Simulation summary

Formula  Symmetry  Case  Theory  Remark  Result  measured
ordered InP₀.₂₅As₀.₅Sb₀.₂₅  Cmmm  V_Sb[0] center, 32-site supercell  PBEsol  -  density of states within about 0.4 eV of the Fermi level 0.394 states/eV per atom  -
Na₂Li₄InSb (101̄0) surface  R3̄m  5.6-Å-thick slab  PBE  doubtful: it includes the strain energy of another functional's geometry  surface energy 0.56 J/m2  -
Mg₃SeTe₂  I4̄m2  V_Mg[0] center (next to 4 Te), 30-atom cell, μ_i = μ_i(pure element)  PET-OMat-S (machine-learned potential)  -  formation energy 3.76 eV  -
ordered In₀.₅Ga₀.₅S  R3m  freestanding sheet, 2 ML  PBE0@PBE  -  theoretical band gap 2.86 eV  -
MnP-type NiSi (001) surface  Pnma  8.3-Å-thick slab  vdW-DF-cx  doubtful: it includes the strain energy of another functional's geometry  surface energy 2.33 J/m2  -
TaC  -  (110) film, about 8 Å thick, with Nb for the outermost Ta  optB86b-vdW  -  density of states within about 0.2 eV of the Fermi level 0.507 states/eV per atom  -
rock-salt KCl  Fm3̄m  -  PBEsol  -  lattice constant a 6.217 Å  a = 6.293 Å (fcc, 298 K)
ZrGe₃Si₂N₈  R3̄m  V_N[0] center (next to 3 Ge and 1 Si), 28-site supercell  PBEsol  -  theoretical gap between filled and empty levels 0.000 eV  -